DFT results

r2SCAN+rVV10 with HSE06 band edges predicts that Al$_{\mathrm{Zn}}$ in MoO$_{6}$TeZn (space group P2$_{1}$2$_{1}$2) (remark: further charges may be stable) has an ε(0/+1) − E$_{v}$ of 3.20 eV and an E$_{c}$ − ε(0/+1) of 0.93 eV.
r²SCAN predicts that the (Si$_{\mathrm{Hf}}$ + N$_{\mathrm{O}}$) complex in monoclinic HfO$_{2}$ (remark: N_O–Si_Hf(+5) can rearrange into a lower defect; N_O–Si_Hf(+4) has rearranged away from the named sites) has an ε(+4/+5) − E$_{v}$ of -0.10 eV.
r2SCAN+rVV10 with HSE06 band edges gives H$_{\mathrm{i}}$ in BiInS$_{3}$ (space group Pnma) (remark: further charges may be stable) an ε(-1/+1) − E$_{v}$ of 2.04 eV and an E$_{c}$ − ε(-1/+1) of 0.13 eV.
r2SCAN with HSE06 band edges gives N$_{\mathrm{O}}$ in monoclinic BaO$_{5}$Si$_{2}$ (site 8f at 0.24 0.44 0.78) an ε(0/+1) − E$_{v}$ of 0.87 eV, an E$_{c}$ − ε(0/+1) of 5.70 eV, an ε(-1/0) − E$_{v}$ of 2.64 eV and an E$_{c}$ − ε(-1/0) of 3.93 eV.
DD-RSH-CAM gives Cu$_{\mathrm{i}}$ in O$_{6}$Pb$_{2}$TiZr (space group R3m) an ε(+2/+3) − E$_{v}$ of 0.03 eV, an E$_{c}$ − ε(+2/+3) of 4.33 eV, an ε(+1/+2) − E$_{v}$ of 3.01 eV and an E$_{c}$ − ε(+1/+2) of 1.34 eV.
r2SCAN with HSE06 band edges predicts that Li$_{\mathrm{i}}$ in hexagonal-diamond Ge (space group P6$_{3}$/mmc) has an ε(0/+1) − E$_{v}$ of 0.38 eV and an E$_{c}$ − ε(0/+1) of 0.01 eV. In the lab, Ge (Fd-3m) shows a defect level below the conduction band of 9.89 meV (for Li, interstitial donor) and a defect level below the conduction band of 0.0093 eV (for Li, donor, interstitial).
r2SCAN+rVV10 with HSE06 band edges gives Mg$_{\mathrm{In}}$ in ordered In$_{0.5}$Al$_{0.5}$Sb (space group P$\bar{4}$m2) an ε(-1/0) − E$_{v}$ of 0.03 eV and an E$_{c}$ − ε(-1/0) of 1.23 eV.
HSE predicts that C on O's site in Lu2SiO5 (space group P21/c) (site 4e at 0.29 0.06 0.3) has an ε(+3/+4) − E$_{v}$ of 1.43 eV, an E$_{c}$ − ε(+3/+4) of 4.92 eV, an ε(+2/+3) − E$_{v}$ of 2.08 eV, an E$_{c}$ − ε(+2/+3) of 4.27 eV, an ε(-2/-1) − E$_{v}$ of 4.26 eV and an E$_{c}$ − ε(-2/-1) of 2.09 eV.
r2SCAN with HSE06 band edges gives interstitial H in CdGa4As4Se (space group R3m) an ε(-1/+1) − E$_{v}$ of 0.86 eV and an E$_{c}$ − ε(-1/+1) of 0.25 eV.
r2SCAN+rVV10 with HSE06 band edges gives V$_{\mathrm{Ba}}$ in AuBaLaSe$_{2}$Te (space group Cmcm) an ε(-1/0) − E$_{v}$ of 0.03 eV, an E$_{c}$ − ε(-1/0) of 1.74 eV, an ε(-2/-1) − E$_{v}$ of 0.11 eV and an E$_{c}$ − ε(-2/-1) of 1.65 eV.
DD-RSH-CAM predicts that O$_{\mathrm{F}}$ in AgFO$_{3}$S (space group P2$_{1}$) (site 2a at 0.26 0.12 0.53) (remark: further charges may be stable) has an ε(-1/0) − E$_{v}$ of 2.69 eV and an E$_{c}$ − ε(-1/0) of 4.69 eV.
PBE0 gives the (V$_{\mathrm{Si}}$ + P$_{\mathrm{Si}}$) complex in β-N$_{4}$Si$_{3}$ (space group P6$_{3}$/m) (remark: the host may rearrange around P_Si–v_Si(0); the host may rearrange around P_Si–v_Si(-1); P_Si–v_Si can rearrange into a lower defect) an ε(-1/0) − E$_{v}$ of 1.64 eV.